In3BiO6 (space group R3) by PBE -> hole effective mass (harmonic mean over directions) 2.324 m0
Sc3InN4 (space group R-3m), +2.4% uniaxial strain along [0001], other dimensions held by WC -> hole effective mass (harmonic mean over directions) 0.404 m0
K4HgP2 (space group R-3m) by PBE (remark: doubtful) -> hole effective mass (harmonic mean over directions) 2.252 m0
HfAl2CaO6 (space group Imm2) by PBEsol -> hole effective mass (harmonic mean over directions) 1.148 m0
GaBiS3 (space group R3c) by PBEsol -> hole effective mass (harmonic mean over directions) 0.516 m0
Mg3SiGe2N6 (space group C2/m) by revTPSS (remark: doubtful) -> hole effective mass (harmonic mean over directions) 0.691 m0
schuetteite (Hg3SO6) (space group P3_121) by rev-vdW-DF2 -> hole effective mass (harmonic mean over directions) 1.630 m0
ZrO2 (space group Pca2_1), -1.6% uniaxial strain along [001] by r2SCAN+rVV10 -> hole effective mass (harmonic mean over directions) 1.950 m0, E_strained − E_unstrained 2.997 meV/atom, uniaxial tensile stress (negative in compression) -4.958 GPa
GeSi2O6 (space group C2), +1.6% uniaxial strain along [001] by LDA (remark: doubtful) -> hole effective mass (harmonic mean over directions) 3.541 m0
ScYO3 (space group R3c), -2.25% uniaxial strain along [0001], other dimensions held by PBEsol -> hole effective mass (harmonic mean over directions) 1.348 m0, E_strained − E_unstrained 4.035 meV/atom, uniaxial tensile stress (negative in compression) -4.309 GPa
LaScSi2O7 (space group C2) by r2SCAN (remark: doubtful) -> hole effective mass (harmonic mean over directions) 2.031 m0
Ga5AlN6 (space group P-6m2) by PBEsol+D3(BJ) (remark: doubtful) -> hole effective mass (harmonic mean over directions) 1.691 m0